Formula & Space group & System & Method & Result \\
\hline
scandium magnesium carbide (Sc$_{2}$MgC) & No. 166 & - & r²SCAN & computed E$_{g}$ 0.0 eV \\
Lu3Fe7Co2 & R-3m & (01-15) surface & r²SCAN & surface energy 2.0 J/m2 \\
Ca$_{2}$Pd$_{4}$Al$_{3}$ intermetallic & No. 64 & - & r²SCAN & elongation of the Wulff polyhedron 1.06; flatness of the equilibrium crystal habit 1.08; percentage of total facet area from the dominant form in the equilibrium morphology 30 %; Wulff-shape surface energy Σγ_hkl A$_{hkl}$/ΣA_hkl 1.178 J/m2; E$_{f}$ of a 5 nm nanoparticle -0.674 eV atom⁻¹; sphericity of the equilibrium crystal shape 0.96 \\
Ti$_{5}$SiSb$_{2}$ & No. 140 & (1 0 0)-oriented surface & r²SCAN & molecular H$_{2}$O adsorption energy (DFT, r2SCAN) -1.17 eV \\